DFT results

Compound; Case; Functional; Remark; Energy of the segregated solute minus that of the solute on a substitutional site in bulk Ru [eV]
zirconium impurity at the (10-12)[1-210] symmetric tilt boundary in hexagonal close-packed ruthenium; substitutional at a Ru site 1.3 Å from the GB plane, one solute per 0.69 nm²; DFT (r2SCAN); this method missed its lab check; -0.38